DFT results

orthorhombic SnCa₂N (space group Cmcm) | DFT-r2SCAN | density of states at the Fermi level with spin-orbit coupling 0.17 per eV per atom